DFT results

compound, symmetry, system, method, smallest in absolute value of the three ⁹Be principal hyperfine couplings [MHz], "principal hyperfine value of Be-9, middle in magnitude [MHz]", "principal hyperfine value of Be-9, largest in magnitude [MHz]"
wurtzite GaN, P6_3mc, "Al_Ga–Be_Ga pair, charge 0, spin 1/2, about Cs symmetry, nucleus: Be with 3 N at 1.71 Å, part of the defect, 2.68 Å from the atom with the most spin", HSE, 0.13, 1.73, 1.77
β-Ga2O3, C2/m, "Be on Ga's site next to Hf on Ga's site, charge +1, spin 1/2, on the Ga site with 4 O at a mean 1.84 Å and the Ga site with 6 O at a mean 2.00 Å, about C1 symmetry, nucleus: Be with 4 O at 1.60 to 1.87 Å, part of the defect, 1.87 Å from the atom with the most spin", HSE, 0.37, 3.90, 3.99